Calculated properties

## Tl4Cu3F10 (space group I4/mmm)
HSE06 hybrid DFT results
calculated band gap in one spin channel: 4.55 eV

## Sr6Co2RuO12 (space group C2/m, #12)
HSE06 hybrid DFT results
calculated band gap in one spin channel: 2.53 eV

## TlIn2UBr8 (space group P2/m, #10)
HSE06 hybrid DFT results
calculated band gap in one spin channel: 2.32 eV

## Ba3YTi2O9 (space group P-3m1, #164)
HSE06 hybrid DFT results
calculated band gap in one spin channel: 4.50 eV